Simulation summary

Q: What does rev-vdW-DF2 give for SiHOC(CH3)(CHC(CH3)(O)) adsorbed on Ru/Si-terminated CsCl-type RuSi(110)?
A: The length of the O–Si bond in the adsorbed state is 1.75 Å and the length of the Si–H bond in the adsorbed state is 1.50 Å.

Task: estimate the rev-vdW-DF2 result for Rh(211) with adsorbed SiH2OC(CH3)(CHC(CH3)(O)) (remark: some starts fell apart, so it may be short-lived).
Answer: length of the O–Si bond in the adsorbed state 1.68 Å and longest Si-H bond length in the adsorbate 1.84 Å

Q: What does rev-vdW-DF2 give for SiHOC(CH3)(CHC(CH3)(O)) adsorbed on Ni/Si-terminated NiSi(010) (axes b < a < c)?
A: The length of the O–Si bond in the adsorbed state is 1.93 Å and the length of the Si–H bond in the adsorbed state is 1.50 Å.

Task: estimate the rev-vdW-DF2 result for SiH2OCH(CH3)2 on the Si/Ti-terminated C54 TiSi2(131) surface (a < b < c setting).
Answer: length of the O–Si bond in the adsorbed state 1.79 Å and longest Si-H bond length in the adsorbate 1.67 Å